Computed values

crystal, method, remark, formation energy (against Al(s) and H2(g)) [eV]
AlH on Ru(0001), optB88-vdW//rev-vdW-DF2, the same calculation in rev-vdW-DF2 missed its lab check, -1.26